r²SCAN on r²SCAN+rVV10 geometries predicts that a surface Cu atom (bonded to 8 Cu, and to C of the adsorbate; 0.1 Å above the adsorbate-free surface's top heavy atom; one of 4 alike) beside intact adsorbed Mo(CO)6 on bare Cu(100) surface (surface coverage 0.99 nm⁻²) (remark: at best metastable, as a reacted form is lower) has a Cu Bader charge (ground state) of 0.09 e, a Bader atomic charge q(Cu) in the core-hole final state, hole charge counted of 0.54 e and a range of initial-state Cu 2p3/2 core-level shifts among like atoms (max − min) of 0.11 eV.
r²SCAN+rVV10 gives a single Mg adatom at a close-packed step of Ir(100) (remark: this method missed its lab check on barriers) an upper-terrace surface diffusion activation energy, hop mechanism of 0.656 eV, an activation energy for adatom hopping along the foot of the step of 0.438 eV, an activation energy for hopping down over the step edge, starting at the upper edge of 1.037 eV and an ES barrier for descent by hopping, E_saddle(step) − E_saddle(terrace) of 0.461 eV.
RPBE//rev-vdW-DF2 gives CH₃CH(CH₃)OH* on Rh(111) at an acac precoverage of 1.9 nm⁻² (1.57 nm² cell, acac: acetylacetonate) (remark: the same calculation in rev-vdW-DF2 missed its lab check on clean surfaces) a ΔE_ads (negative for stable adsorption) of 0.28 eV.
HSE06 on r²SCAN+rVV10 geometries gives a CuInP₂S₆-type monolayer of CuYP₂Se₆ (relaxed from a polar start, dipole up) (remark: not checked against measurements; another form is lower than the polar one) an OOP 2D polarization (positive when pointing up) of 3.48 pC/m and a voltage of the top-side vacuum with respect to the bottom-side vacuum of 0.393 V.
rev-vdW-DF2 gives the band of the rock of CH3 bonded to three Ru (the higher in wavenumber of 2 such; one mode per cell) at the reacting site before the step Me* + H* → CH4 (earlier: CH4 dissociates at a bond to H) on pristine Ru(0001) (1.0 nm² supercell) (remark: not checked against measurements) an IR intensity per cell with the field normal to the surface of 0.0 km/mol.
rev-vdW-DF2//r²SCAN+rVV10 predicts that RuCp2 adsorbed on fluorinated MgO(111), with 13.1 bridging F per nm² (undissociated, 1.09 molecules/nm²) (remark: not checked against measurements) has a binding energy to the surface (negative if bound) of -0.30 eV.
ωB97M-V//ωB97X-D3(BJ) predicts that the exchange reaction CrO₂Cl₂(g) + SiH₃N(CH₃)₂(g) → CrO₂(N(CH₃)₂)Cl(g) + SiH₃Cl(g) (remark: not checked against measurements) has a ΔH_r(T = 298 K) of -66.2 kJ mol⁻¹, a reaction Gibbs free energy (T = 100 °C, p = 1 bar) of -62.4 kJ mol⁻¹, a reaction Gibbs free energy (T = 200 °C, p = 1 bar) of -60.9 kJ mol⁻¹, a reaction Gibbs free energy (T = 300 °C, p = 1 bar) of -59.4 kJ mol⁻¹ and a reaction Gibbs free energy (T = 400 °C, p = 1 bar) of -57.8 kJ mol⁻¹.
B2GP-PLYP-D3(BJ)//ωB97X-D3(BJ) gives the gas-phase dissociative ionization e⁻ + ZrCl3(SMe) → ZrCl3 + SMe⁺ (rearranged) + 2 e⁻ (remark: not checked against measurements) a thermochemical threshold at 0 K of 11.59 eV.